Calculated properties

formula; system; functional; remark; result
reaction CH3C(O)OOH + SiF3(SiH2SiH3) → CH3COOH + SiF3(OSiH2SiH3) in aqueous solution; undissociated molecules at 1 mol/L in pure water, no explicit solvent; ωB97M-V/C-PCM//B3LYP-D4; checked against only a few measurements; Gibbs energy of reaction at 25 °C -528.8 kJ/mol
reaction SiH2(NH2)2 + H2O2 → SiH(OH)(NH2)2 + H2O in aqueous solution; undissociated molecules at 1 mol/L in pure water, no explicit solvent; LC-ωPBE-D3(BJ)/SMD//B3LYP-D4; checked against only a few measurements; Gibbs energy of reaction at 25 °C -446.9 kJ/mol
reaction SiF2(CH3)(OSiH3) + H2O → SiF2(OH)(CH3) + SiH3(OH) in aqueous solution; undissociated molecules at 1 mol/L in pure water, no explicit solvent; LC-ωPBE-D3(BJ)/SMD//B3LYP-D4; checked against only a few measurements; Gibbs energy of reaction at 25 °C 5.9 kJ/mol
formation of ScCl2(OOH)(H2O) and Sc(OH)3(H2O) from H2O2 and Sc(OH)2(OScCl2(H2O))(H2O) in aqueous solution; undissociated molecules at 1 mol/L in pure water, no explicit solvent; DLPNO-CCSD(T)/CBS//B3LYP-D4 plus ωB97M-V/SMD solvation; checked against only a few measurements; Gibbs energy of reaction at 25 °C 21.5 kJ/mol
the aqueous reaction H2O2 + GeH2F(SiH3) → H2O + GeH2F(OSiH3); undissociated molecules at 1 mol/L in pure water, no explicit solvent; DLPNO-CCSD(T)/CBS//B3LYP-D4 plus ωB97M-V/SMD solvation; checked against only a few measurements; Gibbs energy of reaction at 25 °C -455.6 kJ/mol
reaction H2O2 + AlCl2(SbH2)(H2O) → H2O + AlCl2(OSbH2)(H2O) in aqueous solution; undissociated molecules at 1 mol/L in pure water, no explicit solvent; LC-ωPBE-D3(BJ)/SMD//B3LYP-D4; checked against only a few measurements; Gibbs energy of reaction at 25 °C -434.1 kJ/mol
conversion of CH3COOH and SiF3(OSiH3) to SiF3(OC(O)(CH3)) and SiH3(OH) in aqueous medium; undissociated molecules at 1 mol/L in pure water, no explicit solvent; PBE0-D3(BJ)/SMD//B3LYP-D4; checked against only a few measurements; Gibbs energy of reaction at 25 °C 43.6 kJ/mol
aqueous reaction HOOCCOOH + Ge(OH)3(OGe(OH)3) → Ge(OH)3(OC(O)(C(O)(OH))) + Ge(OH)4; undissociated molecules at 1 mol/L in pure water, no explicit solvent; ωB97M-V/C-PCM//B3LYP-D4; checked against only a few measurements; Gibbs energy of reaction at 25 °C 4.4 kJ/mol
reaction S(O)2(OH)(OOH) + GeH3(GeH3) → H2SO4 + GeH3(OGeH3) in aqueous solution; undissociated molecules at 1 mol/L in pure water, no explicit solvent; LC-ωPBE-D3(BJ)/SMD//B3LYP-D4; checked against only a few measurements; Gibbs energy of reaction at 25 °C -370.3 kJ/mol
reaction CH3C(O)OOH + Si(OH)3(SbH2) → CH3COOH + Si(OH)3(OSbH2) in aqueous solution; undissociated molecules at 1 mol/L in pure water, no explicit solvent; ωB97M-V/SMD//B3LYP-D4; checked against only a few measurements; "Gibbs energy of reaction at 25 °C -438.5 kJ/mol; electronic energy of reaction -444.6 kJ/mol"
the aqueous reaction SiH2F(SiH3) + H2O → SiHF(OH)(SiH3) + H2; undissociated molecules at 1 mol/L in pure water, no explicit solvent; r²SCAN-D4/SMD//B3LYP-D4; checked against only a few measurements; Gibbs energy of reaction at 25 °C -86.4 kJ/mol
reaction SiH2F(SiH3) + S(O)2(OH)(OOH) → SiH2F(OSiH3) + H2SO4 in aqueous solution; undissociated molecules at 1 mol/L in pure water, no explicit solvent; DLPNO-CCSD(T)/CBS//B3LYP-D4 plus ωB97M-V/SMD solvation; checked against only a few measurements; Gibbs energy of reaction at 25 °C -566.1 kJ/mol